Calculated properties

crystal, space group, case, theory, result
ordered Ge0.5Si0.5O2, Pc, "(010) surface, d_slab = 5.1 Å", DFT-PBEsol, average nearest-neighbor distance ⟨dNN⟩ 1.652 Å; height difference between the highest and lowest nuclei in the film 2.841 Å; shortest nearest-neighbor distance 1.613 Å
ordered In0.5Al0.25Ga0.25Se0.5Te0.5, Pm, "2D sheet, 2-layer slab", PBE+D3(BJ), average nearest-neighbor distance ⟨dNN⟩ 2.583 Å; thickness d from the bottommost to the topmost atom 13.67 Å; mean interlayer distance 8.404 Å
α-zinc(II) chloride, -, "(110) surface, d_slab = 5.8 Å", DFT-PBEsol, average nearest-neighbor distance ⟨dNN⟩ 2.241 Å; height difference between the highest and lowest nuclei in the film 3.601 Å; shortest nearest-neighbor distance 2.213 Å
ordered Sc0.5In0.5N, I41/amd, "(001) surface, d_slab = 9.1 Å", DFT-PBEsol, average nearest-neighbor distance ⟨dNN⟩ 2.211 Å; height difference between the highest and lowest nuclei in the film 6.899 Å; shortest nearest-neighbor distance 2.115 Å
Heusler FeCo2Ge, Fm-3m, "(110) surface, 6.0 Å film", DFT-PBEsol, average nearest-neighbor distance ⟨dNN⟩ 2.392 Å; height difference between the highest and lowest nuclei in the film 4.242 Å; shortest nearest-neighbor distance 2.345 Å
CoSe, P63/mmc, "(10-10) surface, 6.2 Å film", DFT-PBEsol, average nearest-neighbor distance ⟨dNN⟩ 2.353 Å; height difference between the highest and lowest nuclei in the film 4.966 Å; shortest nearest-neighbor distance 2.326 Å
Fe3Co, Cmmm, "(010) surface, d_slab = 8.1 Å", DFT-PBE, average nearest-neighbor distance ⟨dNN⟩ 2.427 Å; height difference between the highest and lowest nuclei in the film 6.081 Å; shortest nearest-neighbor distance 2.373 Å
MnP-type platinum monosilicide, -, "(010) surface, d_slab = 3.6 Å", DFT-PBEsol, average nearest-neighbor distance ⟨dNN⟩ 2.420 Å; height difference between the highest and lowest nuclei in the film 2.625 Å; shortest nearest-neighbor distance 2.420 Å
Ru2CoNi, Pmmm, "(110) surface, d_slab = 6.3 Å", DFT-PBEsol, average nearest-neighbor distance ⟨dNN⟩ 2.501 Å; height difference between the highest and lowest nuclei in the film 4.100 Å; shortest nearest-neighbor distance 2.466 Å
ordered Cs0.5K0.5Br, -, "(11-20)-cut slab, thickness of about 7 Å, with substitution of the outermost Cs by Tl", DFT-PBEsol, average nearest-neighbor distance ⟨dNN⟩ 3.179 Å; thickness d from the bottommost to the topmost atom 4.272 Å; distance from a substituent to the closest unsubstituted atom of the slab 3.180 Å
InS, R3m, "sheet, 4 layers", PBE+D3(BJ), average nearest-neighbor distance ⟨dNN⟩ 2.536 Å; thickness d from the bottommost to the topmost atom 29.25 Å; mean interlayer distance 8.026 Å
rutile hafnium dioxide, -, "(001) surface, d_slab = 4.8 Å", DFT-PBE, average nearest-neighbor distance ⟨dNN⟩ 2.006 Å; height difference between the highest and lowest nuclei in the film 3.104 Å; shortest nearest-neighbor distance 1.987 Å
ordered SrHf0.5Ti0.5O3, I4/m, "(100) surface, d_slab = 8.5 Å", DFT-PBE, average nearest-neighbor distance ⟨dNN⟩ 2.057 Å; height difference between the highest and lowest nuclei in the film 7.715 Å; shortest nearest-neighbor distance 1.767 Å
In2GaP2As, Imm2, "(010) surface, d_slab = 12.3 Å", DFT-r2SCAN, average nearest-neighbor distance ⟨dNN⟩ 2.442 Å; height difference between the highest and lowest nuclei in the film 10.51 Å; shortest nearest-neighbor distance 2.362 Å
NbMo5, Cmmm, "(010) surface, 20.0 Å film", DFT (LDA), average nearest-neighbor distance ⟨dNN⟩ 2.671 Å; height difference between the highest and lowest nuclei in the film 17.64 Å; shortest nearest-neighbor distance 2.635 Å
ordered RbBr0.5I0.5, P4/mmm, "(110) surface, d_slab = 14.2 Å", DFT-PBEsol, average nearest-neighbor distance ⟨dNN⟩ 3.467 Å; height difference between the highest and lowest nuclei in the film 11.01 Å; shortest nearest-neighbor distance 3.366 Å
ZrRuN2, R-3m, "(11-20) surface, 8.3 Å film", DFT-PBE, average nearest-neighbor distance ⟨dNN⟩ 2.133 Å; height difference between the highest and lowest nuclei in the film 6.528 Å; shortest nearest-neighbor distance 2.099 Å
ordered Hf0.5Zr0.5TiN, Cmmm, "(100) surface, d_slab = 7.0 Å", DFT-PBEsol, average nearest-neighbor distance ⟨dNN⟩ 2.099 Å; height difference between the highest and lowest nuclei in the film 5.972 Å; shortest nearest-neighbor distance 1.986 Å
Pt2Ga3, P-3m1, "(0001) surface, 21.0 Å film", DFT-PBEsol, average nearest-neighbor distance ⟨dNN⟩ 2.544 Å; height difference between the highest and lowest nuclei in the film 19.27 Å; shortest nearest-neighbor distance 2.487 Å
yttrium orthotantalate, P21, "(001) surface, d_slab = 16.1 Å", DFT-PBE, average nearest-neighbor distance ⟨dNN⟩ 2.033 Å; height difference between the highest and lowest nuclei in the film 15.08 Å; shortest nearest-neighbor distance 1.950 Å
RhCuAl4, I422, "(100) surface, 12.0 Å film", DFT-PBEsol, average nearest-neighbor distance ⟨dNN⟩ 2.492 Å; height difference between the highest and lowest nuclei in the film 10.49 Å; shortest nearest-neighbor distance 2.448 Å
ordered ReSi0.5Ge0.5, P21, "(001) surface, d_slab = 9.7 Å", DFT-PBEsol, average nearest-neighbor distance ⟨dNN⟩ 2.425 Å; height difference between the highest and lowest nuclei in the film 8.835 Å; shortest nearest-neighbor distance 2.336 Å
InGa2P3, Imm2, "(010) surface, 5.9 Å film", DFT-PBEsol, average nearest-neighbor distance ⟨dNN⟩ 2.373 Å; height difference between the highest and lowest nuclei in the film 4.553 Å; shortest nearest-neighbor distance 2.340 Å
AuCoAs2, P-3m1, "(10-10) surface, d_slab = 10.0 Å", DFT-PBE, average nearest-neighbor distance ⟨dNN⟩ 2.424 Å; height difference between the highest and lowest nuclei in the film 8.497 Å; shortest nearest-neighbor distance 2.312 Å